- Ca2LaTaO6 (R-3): r²SCAN+D3(BJ)-ATM lowest ω_opt(Γ) (< 0 if imaginary) 116.9 1/cm, average ε∞ 4.065, n_avg (long-wavelength limit, mean over directions) 2.016, refractive index difference ne − no -0.010
- Cs2KI3 (P-3m1): GW (G0W0@HSE06) calculated minimum vertical band gap 6.340 eV
- Li4CuBr5 (R3m): r2SCAN hole effective mass mh* harmonically averaged over directions 1.225 m0
- Al3BN2P2 (P-4m2): AM05 volume 13 Å³/atom